A (010)-cut slab of NiIrCr (roughly 8 angstroms thick, using the ordered phase's crystallographic axes, outermost chromium atoms replaced by vanadium) was studied in DFT (r2SCAN), where its DOS within ~0.2 eV of EF equals 0.938 states/eV per atom.
Within hybrid DFT (HSE06), the (010) surface of Cs2AgCl7 [I4/mmm] (15.1 Å film) is found to have an ionization energy of 7.61 eV.
An ultrathin sheet of ULi₂Br₆ [No. 163] (2 monolayers) was studied in rVV10 (remark: not the ground state), where its electron affinity equals 5.17 eV.
GaZn₃La₄(112̄0) surface [No. 166] (film thickness 5.2 Å) was studied in HISS, where its work function φ equals 2.89 eV.